Simulation summary

harmonic transition-state theory on r²SCAN+rVV10//rev-vdW-DF2 predicts that Ru(acac)3* ⟶ Ru(CH3C(O)CHC(CH2)O)(acac)2* + H* over Ru(10-15) at a precoverage of 4.1 CH3 nm⁻² (1.69 nm² cell, acac: acetylacetonate) (remark: the same calculation in rev-vdW-DF2 missed its lab check on clean surfaces' barriers; any barrier to entering the layer is left out; may be too fast, as any rise to the separated fragments isn't counted) has a log10 of the reaction probability per collision from the gas (300 °C, if the layer doesn't block it) of 0.0.